Simulation summary

PtAu2Zn7 (space group P3m1) | DFT-r2SCAN | ΔH<sub>f</sub> -0.24 eV atom⁻¹
orthorhombic ScNi<sub>5</sub>Ga<sub>7</sub> (space group No. 44) | DFT-r2SCAN | ΔH<sub>f</sub> -0.45 eV atom⁻¹
Rb2LiYAt6 (space group Fm-3m) | r2SCAN+rVV10 | ΔH<sub>f</sub> -1.34 eV atom⁻¹
monoclinic NiRhIr<sub>2</sub> (space group No. 12) | DFT-r2SCAN | ΔH<sub>f</sub> 0.00 eV atom⁻¹
monoclinic Ca<sub>2</sub>PdAlO<sub>6</sub> (space group No. 14) | DFT-r2SCAN | ΔH<sub>f</sub> -2.26 eV atom⁻¹
monoclinic Tl<sub>3</sub>DyBi<sub>2</sub>Se<sub>6</sub> (space group No. 12) | r2SCAN+rVV10 | ΔH<sub>f</sub> -0.87 eV atom⁻¹
trigonal NaCaYCl<sub>6</sub> (space group No. 163) | r2SCAN+rVV10 | ΔH<sub>f</sub> -2.61 eV atom⁻¹
monoclinic CuP<sub>2</sub> (space group No. 15) | DFT-r2SCAN | ΔH<sub>f</sub> -0.07 eV atom⁻¹; vs measured: CuP2 (P21/c): formation enthalpy -29 kcal/mol (298 K)